amine-functionalized monoclinic HfO2(001) (3.8 bridging NH2 per nm², 3.8 bridging OH per nm²), band of the Hf-Cl stretch of Cl bonded to Hf (the higher in wavenumber of 2 such; one mode per cell) at the reacting site after the step N-H* + HfCl4 → N-HfCl3* + HCl, 1.1 nm² cell by PBEsol (remark: not checked against measurements; the product may have lower forms; rough, from few k-points) => infrared intensity per cell, sum of the two in-plane polarizations 56 km/mol